Crystal  Space group  Method  Remark  E_form [eV per atom]  experiment
tetragonal Li3 P1 S4  I-42m, tetragonal  DFT (PBE)  -  -0.94  -
tetragonal C1 Mo2 N1 Ti2  I-4m2, tetragonal  RPBE  doubtful: it includes the strain energy of another functional's geometry  -0.60  -
vacancy-ordered double perovskite Rb2WCl6  Fm-3m, cubic  MS2  doubtful: it includes the strain energy of another functional's geometry  -1.43  formation enthalpy -1429 kJ/mol (single crystal, 298 K)
tetragonal Pb3 S1 Se1 Te1  I4mm, tetragonal  DFT (PBE)  doubtful: it includes the strain energy of another functional's geometry  -0.46  -
3R-Nb2CS2  -  optB88-vdW  doubtful: it includes the strain energy of another functional's geometry  -1.10  -
β-KBiS2  -  DFT (PBEsol)  -  -0.84  -
layered hexagonal AlN  P6_3/mmc, hexagonal  DFT (PBEsol)  -  -1.43  AlN (wurtzite, P63mc): formation enthalpy -318.4 kJ/mol (300 K)
monoclinic ordered Zr0.8Ti0.2C  C2/m, monoclinic  DFT (PBE)  -  -0.88  -